Calculated properties

Calculations on the ligand transfer F* + Ga(CH3)3 → CH3* + GaF(CH3)2, which hands CH3 to a top Al atom (originally bonded to 4 F and 2 O) on amorphous AlOF (1.39 nm² cell) with r²SCAN+rVV10 (remark: this method missed its lab check on barriers; a higher saddle may lie on the way; a lower path may exist; one site of one small amorphous model; the barrier may be largely the molecule's release from another site; the starting site has a lower form) yield an activation energy from the adsorbed state of 0.89 eV, a transition state energy with respect to the separated reactants of -0.09 eV and a reverse barrier height referenced to the adsorbed products of 0.15 eV.
With r²SCAN+rVV10//rev-vdW-DF2, we obtain for HCOOH(ads) → HCOO(ads) + H(ads) on Ru(10-15) with 1.2 nm⁻² of preadsorbed 2,3-dimethylbutadiene (1.69 nm² cell, dmbd: 2,3-dimethylbutadiene) (remark: not checked against measurements; an adsorbed state may be short-lived) a surface reaction energy ΔE, each adsorbate in its own cell of -1.35 eV.
With ωB97X-D3(BJ), we obtain for the gas-phase abstraction MoH2(EtCp)2 + CH3 → MoH2(cyclo[C(CH2CH2)CHCHCHCH])(EtCp) + CH4 a first reactant's reacting C–H bond length of 1.10 Å, a MBO of the reacting C–H bond in reactant 1 of 0.97, a Mo Hirshfeld charge (first reactant) of 0.35 e and a Hirshfeld charge of the reaction-site C atom in the first reactant of -0.12 e.
Calculations on gaseous Mo(CO)4(py) (name: tetracarbonyl(pyridine)molybdenum) with G0W0@ωB97X-D3(BJ)//ωB97X-D3(BJ) (remark: not checked against measurements) yield an ionization energy of occupied level 1, counted from the highest, degenerate levels grouped of 7.2 eV, an ionization energy of occupied level 2, counted from the highest, degenerate levels grouped of 7.5 eV, an ionization energy of occupied level 3, counted from the highest, degenerate levels grouped of 10.7 eV, an ionization energy of occupied level 4, counted from the highest, degenerate levels grouped of 11.6 eV, an ionization energy of occupied level 5, counted from the highest, degenerate levels grouped of 11.8 eV and an ionization energy of occupied level 6, counted from the highest, degenerate levels grouped of 12.9 eV.
Calculations on the ligand transfer O* + MoF6 → O-MoF5* + F*, which hands F to a top Hf atom (originally bonded to 5 O) on clean a-HfO2 (cell area 1.19 nm²) with r²SCAN+rVV10 (remark: one patch of a glass that a learned potential made; the saddle may be that of another motion) yield an atomic charge of the reacting O atom at the transition state from Bader analysis of -1.05 e, an atomic charge of the reacting Hf atom at the transition state from Bader analysis of 2.75 e, an atomic charge of the reacting Mo atom at the transition state from Bader analysis of 3.12 e and an atomic charge of the reacting F atom at the transition state from Bader analysis of -0.73 e.
Calculations on the reactant complex (RC) of the protolysis Al(C2H5)2(NH2)(g) + NH3(g) → Al(C2H5)(NH2)2(g) + C2H6(g) (2S+1 = 1) with ωB97X-D3(BJ) yield a S − ΣS(free reactants) at 298 K, 1 bar of -128.7 J/(mol K) and a total Hirshfeld charge of the reactant 1 fragment of -0.29 e.
Calculations on an O atom (in CHO2; bonded to C; accepting an H bond from O) of reacted HCOOH (split into CHO2 (on La) and H (on O)) on hydroxylated hexagonal La2O3(0001) (10.0 OH/nm²) (adsorbed at a surface density of 0.83 × 10¹⁴ per cm²) with r²SCAN ΔSCF on r²SCAN+rVV10 geometries (remark: not checked against measurements; one of several forms of this termination; the surface is metastable, as it has a lower form; other products may be lower; a little less sure, as it converged slowly) yield an O 1s XPS chemical shift referenced to the O atom bonded to C in the free HCOOH molecule of -3.73 eV and a screening contribution to the O 1s binding energy shift with respect to O bound to C in gaseous HCOOH of -1.80 eV.
Calculations on the NbCl5⁻/NbCl5(py) DEA channel (gas phase, intact pyridine as the neutral fragment) (py: pyridine) with B2GP-PLYP-D3(BJ)//ωB97X-D3(BJ) (remark: not checked against measurements) yield a thermochemical reaction threshold ΔE(0 K) of -1.81 eV.
Calculations on an unsaturated Ge bond with Ge_2Si back-bonds near the SiO2/Si0.25Ge0.75(001) interface, Si0.25Ge0.75 being strain-free (0.5 Å into the Si0.25Ge0.75 from interface 2, total charge 0, reaction: Ge• + NH3 → Ge-NH2 + H) with LC-ωPBE (remark: one path at one site in one model; the bonds that change differ from those named; the released atom ends up bonded, not free; an end point may not be fully relaxed; not checked against measurements) yield a TS energy referenced to the separated reactants, neutral dangling bond and gas-phase NH3 of 1.22 eV and a final-state energy, EFS, with the bare neutral dangling bond and NH3 in the gas phase as the energy zero of 0.48 eV.
Calculations on WF6 + GeH4 → WHF5 + GeH3F (gas-phase ligand exchange) with transition-state theory with Eckart tunneling on r²SCAN-D4//ωB97X-D3(BJ) (remark: not checked against measurements) yield a log10 rate constant (cm3 molecule-1 s-1, 100 °C, high-P limit) of -32.2, a log10 rate constant (cm3 molecule-1 s-1, 200 °C, high-P limit) of -28.0, a log10 rate constant (cm3 molecule-1 s-1, 300 °C, high-P limit) of -25.3 and a log10 rate constant (cm3 molecule-1 s-1, 400 °C, high-P limit) of -23.4.
With optB86b-vdW on r²SCAN geometries, we obtain for Na_i in HfB2 [P6/mmm] (remark: not checked against measurements; may not be converged with the cell's size) a Na defect formation energy (reference: elemental bulk Na) of 12.37 eV.
Calculations on wurtzite GaN alloyed with Ca and Zr at 16.7% and 16.7% of the cation sites, respectively ((0001) film biaxially strained by 0%, one Ga32Ca8Zr8N48 SQS, P reversal in 48 f.u., lowest path found, path unconstrained) with LDA (remark: not checked against measurements) yield a ferroelectric switching barrier of 67.7 meV per formula unit.
Calculations on Os on In's site in bixbyite In2O3 [Ia-3] (charge +3, spin 1, on the In site with 6 O at a mean 2.19 Å, about C2 symmetry, nucleus: O with 1 Os at 1.85 Å and 3 In at 2.38 to 2.44 Å, 1.85 Å from the atom with the most spin, mean of 2 alike) with r²SCAN on HSE06 geometries (remark: in a test radical the isotropic part was over 25% off the all-electron value) yield a ¹⁷O isotropic hyperfine coupling constant of -8.22 MHz and a ¹⁷O anisotropic hfi parameter (A∥ − a)/2 of -8.51 MHz.
With r2SCAN, we obtain for cation-codoped polar orthorhombic Hf0.5Zr0.5O2 containing Mg (6.25% of cation sites) and W (6.25% of cation sites) (σ = 0, Hf14Zr14Mg2W2O64 SQS (one configuration), homogeneous P reversal through Pbcm, O anions traversing the metal planes) (remark: not checked against measurements) a ferroelectric switching barrier of 146.6 meV per formula unit, an energy offset of the reversed-polarization state from the starting state, without dopant migration of 3.1 meV per formula unit and a Psp (half the switching charge along c) of 70.8 μC/cm².
With HSE06, we obtain for N-vacancy defect near the interface between Si2N2O and Si(001) (0.2 Å into Si from interface 1, 3-fold Si-coordinated site) (remark: one site in one model; shallow levels aren't counted; the defect moves or rebonds away from this site) a stable charge state q for EF = EV (Si) of 1 e and a most stable charge state for a Fermi level at the Si conduction-band edge of -1 e.
Calculations on a Ga atom (bonded to 4 O; 3.30 Å from the defect) at an O vacancy with one H 3.0 Å away (charge -1; as H on metal; the missing O was bonded to 2 Ga and 1 Zn; the metals nearest to the vacant site are Zn at 1.8 Å, In at 2.0 Å, In at 2.5 Å, Ga at 3.3 Å and Ga at 3.5 Å) in amorphous In-Ga-Zn-O (In:Ga:Zn = 2:3:1) with LAK on r²SCAN geometries (remark: such values missed their lab check; a learned potential made the glass; metals trap two of the electrons, and in HSE06 such forms are almost never as stable as charge +1; includes a lasting rearrangement of the glass) yield a C_Q(⁷¹Ga) of 20.2 MHz.